Calculated properties

| Compound | Space group | System | Theory | Remark | Surface formation energy [J/m^2] |
|---|---|---|---|---|---|
| ScCuGe(10-10) slab | P-62m | 11.1 Å film | PBEsol | - | 1.87 |
| SrLaAuGe(110) slab | F-43m | 5.3 Å film | BEEF-vdW | doubtful: it includes the strain energy of another functional's geometry | 0.62 |
| Nb2W5(10-11) slab | R-3m | 7.6 Å film | HSE06 | doubtful: it includes the strain energy of another functional's geometry | 3.77 |
| MnAuZn2(100) slab | I-4m2 | 4.0 Å film | PBEsol | - | 1.40 |